First-principles data

Zn(C2H5)2 + H2O2 → Zn(C2H5)(OOH) + C2H6 (gas-phase protonolysis)
functional: ωB97X-D3(BJ)
Zn-O distance (new bond, first product): 1.82 angstrom
BO_Mayer(Zn–O) of the new bond in product 1: 0.88
Hirshfeld charge q(Zn) in the first product: 0.55 e
distance between the newly bonded H and C atoms in the second product: 1.10 angstrom
second-product Mayer bond order for the newly created H–C bond: 0.98